Calculated properties

rev-vdW-DF2 gives the elementary step SiClN(CH<sub>3</sub>)<sub>2</sub>* + * → N(CH<sub>3</sub>)<sub>2</sub>* + SiCl* on Si-terminated TiSi<sub>2</sub>(111) in the C54 phase (remark: not checked against measurements) a ΔE<sub>r</sub> (each adsorbed species calculated separately) of 0.14 eV. r2SCAN ΔSCF on r2SCAN+rVV10 geometries predicts that a C atom (in C3H5O; bonded to O and C, and to Si and Ni of the surface) of reacted EtCOOH (split into C3H5O (on Ni and Si) and OH (on Si)) on pristine (010) facet of Pnma NiSi (smallest lattice constant b) (areal coverage of 0.89 per square nanometer) (remark: its lab check passed, but had no case like this; the thin slab distorts; the surface is metastable, as it has a lower form; other products may be lower) has a C 1s core-level binding energy (CLBE, Fermi-level reference, aligned to one measured peak) of 284.23 eV. r2SCAN+rVV10 gives a C atom (in C2H6N; bonded to 3 H and N; one of 2 alike) of the adsorbed product of the step SiMe2(NMe2)2 → SiMe2(NMe2)* + NMe2* on bare (100) face of TiN (areal coverage of 0.86 per square nanometer) (remark: the product may have lower forms) a shortest C–H bond length of 1.10 angstrom, a C-H bond length (max) of 1.11 angstrom, a carbon–nitrogen bond length of 1.44 angstrom and a height above the topmost non-hydrogen atom of the adsorbate-free surface of 2.9 angstrom. ωB97M-V with measured sublimation enthalpies and rev-vdW-DF2's formation energy of the solid predicts that the reaction Ni(Me-amd)2(g) + 2/3 Si3H8(g) → NiSi2(s) + 2 CH3NC(CH3)NCH2(g) + 11/3 H2(g) (Me-amd: N,N'-dimethylacetamidinate) (remark: this method missed its lab check) has a reaction enthalpy ΔH at T = 298 K of -0.20 eV. optB88-vdW//rev-vdW-DF2 gives the reaction CH2CH* → C2H2* + H* on Ru(10-11) (remark: not checked against measurements) a ΔE<sub>r</sub> (each adsorbed species calculated separately) of -0.56 eV. r2SCAN gives P substituting for Ir at the Σ5 (310)[001] symmetric tilt grain boundary in CsCl-type IrAl (substituting for Ir 0.1 Å from the boundary plane, one solute atom per 0.85 nm²) (remark: not checked against measurements; the solute relaxes over 1 Å off that site) a ΔE<sub>seg</sub> from a substitutional site in bulk IrAl (negative = attractive) of -2.08 eV. binary-encounter-Bethe (BEB) theory on Hartree-Fock orbitals with an ωB97M-V threshold predicts that gaseous ZnMe2(OMe2) (name: (dimethyl ether)dimethylzinc) (remark: not checked against measurements) has an electron collisional ionisation rate coefficient in a Maxwellian plasma with kT_e = 2 eV of 3.9e-16 m³/s, an electron collisional ionisation rate coefficient in a Maxwellian plasma with kT_e = 3 eV of 3e-15 m³/s, an electron collisional ionisation rate coefficient in a Maxwellian plasma with kT_e = 5 eV of 2e-14 m³/s and an electron collisional ionisation rate coefficient in a Maxwellian plasma with kT_e = 10 eV of 1e-13 m³/s. B3LYP-D4/C-PCM gives the sixth transition state in the aqueous cleavage of the Si-O bond of Si(OH)F2-OSiH3 (a cluster model of SiO2) by two HF (3 further explicit waters, etchant at 1 mol/L, its parts already together, associative path; at this point: Si-O breaks and H transfer) a length of the Si–O bond to the leaving group of 2.937 angstrom and a magnitude of the imaginary wavenumber of 65 cm-1. RPBE//rev-vdW-DF2 gives SiClOCH(CH2N(CH3)2)(CH3) adsorbed on Ni-terminated δ-Ni2Si(100) (axes b < a < c) (remark: the same calculation in rev-vdW-DF2 missed its lab check) a formation energy (against CH4(g), NH3(g), H2O(g), SiH4(g), HCl(g) and H2(g)) of 3.51 eV. B2GP-PLYP-D3(BJ)//ωB97X-D3(BJ) gives the gas-phase dissociative electron attachment e⁻ + BH3 → BH2 + H⁻ (remark: not checked against measurements) a thermodynamic threshold (T = 0 K) of 3.90 eV. r2SCAN+rVV10 predicts that layered hexagonal (held flat) AlN with Nd on 8.33% of the cation sites (stress-free, one quasi-random Al44Nd4N48 cell) has an ECN of Al of 4.3, an average bond length of Al of 1.949 angstrom, an ECN of Nd of 4.9, an average bond length of Nd of 2.284 angstrom, an ECN of N of 4.1 and an average bond length of N of 1.954 angstrom. HSE06+D3(BJ)//r2SCAN+rVV10 predicts that a 2-atom Rh cluster on monolayer WS2 (unreacted with the surface) (remark: the same calculation in r2SCAN+rVV10 missed its lab check) has an energy of the heaped or upright form less the flat-lying form of 1.39 eV. r2SCAN ΔSCF on r2SCAN+rVV10 geometries predicts that a C atom (in C4H9AlO; bonded to 3 H and C; one of 2 alike) of the adsorbed product of the step O-AlMe(OiPr)* + H → O-AlMe(OCMe2)* + H2 (earlier: AlMe2(OiPr) monomer binds at O-H and loses Me as CH4) on α-cristobalite SiO2(101) with 4.9 single silanols per nm² (coverage 0.61 per nm²) (remark: not checked against measurements; the product may have lower forms) has a C 1s ΔBE relative to C bound to 3 H and C in gas-phase DMAI of -0.33 eV, an initial-state part of the C 1s shift (relative to C bonded to 3 H and C in gaseous AlMe2(OiPr)) of 0.34 eV and a final-state (screening) part of the C 1s shift (relative to C bonded to 3 H and C in gaseous AlMe2(OiPr)) of -0.67 eV. scalar-relativistic Hartree-Fock predicts that an isolated pair of neutral He and Se atoms (lowest electronic state found, relative to the separate atoms) (remark: not checked against measurements) has an interatomic potential at 0.07 Å of 8233.9 eV, an interatomic potential at 0.1 Å of 4824.3 eV, an interatomic potential at 0.125 Å of 3361.8 eV, an interatomic potential at 0.15 Å of 2444.1 eV, an interatomic potential at 0.2 Å of 1395.6 eV and an interatomic potential at 0.25 Å of 861.9 eV. transition-state theory on rev-vdW-DF2//r2SCAN+rVV10 gives the reaction O-[C3H9Si]* + HfCl4 → O-HfCl3* + [C3H9Si]Cl at a full inhibitor layer of (dimethylamino)trimethylsilane (bound by SiMe3(NMe2) + H* → SiC3H9* + C2H7N; 3.4 per nm²) on amorphous InGaZnO<sub>4</sub> with 6.9 OH per 100 Å² of surface (10 Pa gas pressure, 1.16 nm² cell) (remark: not checked against measurements; one patch of a glass that a learned potential made; the slab has a lower form; with estimated vibrations) a log10 k<sub>fwd</sub> (k<sub>fwd</sub> in s⁻¹, adsorbed reactant) at 250 °C of -8.1. r2SCAN+rVV10 predicts that the etch step (*Si)SiH2Cl + HF(g) + H2O(g) → *SiH + H2O(g) + SiH2ClF(g) (HF breaking the last Si-Si back bond, with H2O as the proton's relay) on H-Si(111) surface with each top Si atom singly terminated (simulation box with 1.15 nm² in-plane area) has a final-state length of the newly formed Si–H bond of 1.50 angstrom.